DFT results

## low-density non-crystalline InGaZnO4 (mass density 4.75 g/cm³), O atom (bonded to 1 In and 2 Ga; 3.52 Å from the defect) at interstitial H (charge +1; as a hydroxyl; nearest metals Zn at 2.4 Å, Zn at 2.4 Å, Ga at 2.7 Å, In at 2.9 Å and Zn at 3.4 Å)
r²SCAN results
remark: not checked against measurements; a learned potential made the glass; without the cell's charged background, about 0.2 eV higher per unit of positive charge; with the core hole its sign may differ
initial-state O 1s core-level shift (CLS) from the mean O binding energy in the defect-free film: 0.05 eV
ΔEB(O 1s, initial state) with respect to the same site in the defect-free cell: 0.16 eV